{"compound": "BaCaNb2O6", "space_group": "Fm-3m", "method": "MACE-MPA-0 (machine-learned potential)", "bulk modulus B [GPa]": 170}